DFT results

Crystal & Space group & Case & Theory & Remark & Result \\
\hline
calcium fluoride & Fm-3m & interstitial F, spin-polarized, total moment 1 μB at charge state 0 and 0 μB at charge state -1 & HISS & the carrier changes its orbital on the way; from an extrapolated curve; such barriers missed their lab check, and real ones can be far lower & classical capture barrier from the configuration-coordinate curves (hole capture at charge -1) 0.01 eV \\
α-aluminum oxide & R-3c & Cl-Ge pair (Cl(O)–Ge(Al)), charge +1, spin 1/2, about C1 symmetry, nucleus: O with 3 Al at 1.85 to 2.01 Å and 1 Ge at 2.18 Å, 2.18 Å from the atom with the most spin & r2SCAN on HSE06 geometries & this charge is never the stable one & net spin on the atom (in its Voronoi cell) 0.073 electrons \\
the reaction Ni(iPr-amd)* → Ni* + iPr-amd* on Al-terminated Ni2Al3(10-11) & - & iPr-amd: N,N'-diisopropylacetamidinate & r2SCAN+rVV10//rev-vdW-DF2 & the same calculation in rev-vdW-DF2 missed its lab check & activation barrier from the adsorbed reactant 1.27 eV \\
Al–I bond-breaking step Al[MeC(NMe)2]I2* → Al[MeC(NMe)2]I* + I* on IrAl(110) (mixed Al/Ir termination) & - & Me-amd: N,N'-dimethylacetamidinate & r2SCAN+rVV10//rev-vdW-DF2 & the same calculation in rev-vdW-DF2 missed its lab check; an adsorbate has partly split; the barrier may be too low, as DFT didn't follow the whole path & activation barrier from the adsorbed reactant 0.08 eV \\